PBEsol predicts that Ti2NbHfC4 (space group No. 8) has a computed band gap of 0.00 eV.